DFT results

| compound | case | functional | remark | result |
|---|---|---|---|---|
| a-SiO<sub>2</sub>/a-InGaZnO<sub>4</sub> stack (model 2) | In atom (bonded to 6 O at 2.01 to 2.48 Å; 1.6 Å from the defect's centre; 2.5 Å into the amorphous InGaZnO4 from the interface) at a Ga vacancy with added H (charge 0; 1.3 Å into the amorphous InGaZnO4 from the interface) in a stack | PBEsol ΔSCF on HSE06 geometries | atoms' shifts narrowly missed their lab check; one small model of the interface; includes a wider rearrangement of the stack; atoms move off their sites | core-level In 3d binding-energy shift (relative to the mean line inside the amorphous InGaZnO4 without the defect) 0.23 eV; initial-state part of the In 3d shift (relative to the mean line inside the amorphous InGaZnO4 without the defect) 0.19 eV; final-state (screening) part of the In 3d shift (relative to the mean line inside the amorphous InGaZnO4 without the defect) 0.04 eV |
| dissociation of Ru(acac)3* into Ru(acac)2* and acac* on Ru(0001) with 15.7 preadsorbed Zn atoms per nm² | 1.59 nm² cell, acac: acetylacetonate | RPBE//rev-vdW-DF2 | DFT didn't follow the whole path | energy of the transition state relative to the gas-phase reactant 2.90 eV |